DFT results

crystal  symmetry  system  method  remark  result
Ag3Cu  P4/mmm  point defect v_{Cu}^{0}, 32 atoms per supercell  DFT-PBEsol  doubtful  density of states within about 0.4 eV of the Fermi level 0.303 states/eV per atom
Sc3RhAl3Si2  P-62m  Zn substituting for Al, 1 in 9  DFT-PBEsol  -  density of states within about 0.4 eV of the Fermi level 0.336 states/eV per atom
Cu  Fm-3m  Be substituting for Cu, 1.85% Be  DFT-r2SCAN  -  density of states within about 0.4 eV of the Fermi level 0.284 states/eV per atom
Al4HfZr2C6  R3m  -  OFR2  -  density of states within about 0.4 eV of the Fermi level 0.143 states/eV per atom
W3Rh5  Amm2  -  DFT-PBEsol  -  density of states within about 0.4 eV of the Fermi level 0.747 states/eV per atom
In4La3Rh  Im-3m  -  HISS  -  density of states within about 0.4 eV of the Fermi level 0.804 states/eV per atom
Ba2MgAl7  P-4m2  Pb substituting for Mg, 1 in 4  SG4  -  density of states within about 0.4 eV of the Fermi level 0.302 states/eV per atom
CNb2  P-3m1  -  DFT-HSE06  -  density of states within about 0.4 eV of the Fermi level 0.263 states/eV per atom
CSi  C2  point defect Ga_{Si} (site 2 of 3), sublattice concentration 1/15  DFT-r2SCAN  -  density of states within about 0.4 eV of the Fermi level 0.141 states/eV per atom
LaPRh  I4_1md  point defect Ba_{La}, sublattice concentration 1/10  DFT-r2SCAN  -  density of states within about 0.4 eV of the Fermi level 0.552 states/eV per atom
Mn5Ni6Pt  Pmmm  point defect O_{i}^{0}, 24 atoms per supercell  DFT-r2SCAN  doubtful: it relaxed to a cell whose proportions differ from the given one's by over 8%  density of states within about 0.4 eV of the Fermi level 0.501 states/eV per atom; spin polarisation near the Fermi level -35.81 %; net spin moment of the cell 47.74 μB; largest spin moment on one atom 3.748 μB
MoNb3Si2Ti2  C2  -  DFT-PBEsol  -  density of states within about 0.4 eV of the Fermi level 1.111 states/eV per atom; energy of mixing from Nb5MoSi2 and Ti5MoSi2 in the P-4m2 structure 9.797 meV/atom
ZrTiTa2Si8  Pmm2  -  r²SCAN+rVV10  -  density of states within about 0.4 eV of the Fermi level 0.373 states/eV per atom
CuHf4Ir3  I4/mmm  point defect Zr_{Hf}, Zr doping level: 5%  DFT-PBEsol  -  density of states within about 0.4 eV of the Fermi level 0.608 states/eV per atom
Ni4RuTa  F-43m  point defect v_{Ni}^{0}, 24 atoms per supercell  GAM  -  density of states within about 0.4 eV of the Fermi level 1.304 states/eV per atom; spin polarisation near the Fermi level -31.44 %; net spin moment of the cell 6.329 μB; largest spin moment on one atom 0.619 μB
La4Mg3Zn  P4/mmm  -  r²SCAN+SOC  -  density of states within about 0.4 eV of the Fermi level 0.959 states/eV per atom